## ordered Mg₀.₅Hg₀.₅Te₀.₂₅Se₀.₇₅ [Pm]
DFT-PBEsol results
remark: doubtful
hole mass (harmonic mean over directions): 0.170 m_e

## ordered Rb₀.₅K₀.₅N₃ [I422]
WC results
remark: doubtful
hole mass (harmonic mean over directions): 1.673 m_e

## GdSI [Pmmn]
rVV10 results
remark: doubtful
hole mass (harmonic mean over directions): 0.884 m_e

## Ga₂Al₃N₃As₂ [C2]
DFT (LDA) results
remark: doubtful
hole mass (harmonic mean over directions): 2.234 m_e

## LiH₂N [C2/c], 2D slab, 3L
DFT (LDA) results
hole mass (harmonic mean over directions): 0.864 m_e

## VTaMgO₆ [Cm]
mBEEF results
remark: doubtful
hole mass (harmonic mean over directions): 2.189 m_e

## Bi₃AsSe₃O₄ [Amm2]
DFT-r2SCAN results
remark: doubtful
hole mass (harmonic mean over directions): 0.478 m_e

## Cs2KMoBr3Cl3 [Fmm2]
optPBE-vdW results
remark: doubtful
hole mass (harmonic mean over directions): 3.262 m_e

## MgCa₂Se₃ [Immm]
DFT-PBEsol results
hole mass (harmonic mean over directions): 0.376 m_e
shear modulus (Hill average): 35.18 GPa
Young's modulus (Hill average): 87.04 GPa
Poisson's ratio (Hill average): 0.237
longitudinal speed of sound in a polycrystal: 5.054 km/s

## Ta₂AlLuO₈ [P2]
SCAN results
hole mass (harmonic mean over directions): 1.738 m_e

## KRbGeF₆ [P3m1]
WC results
remark: doubtful
hole mass (harmonic mean over directions): 7.664 m_e

## Ag2AlBS4 [C2]
DFT-r2SCAN results
hole mass (harmonic mean over directions): 0.913 m_e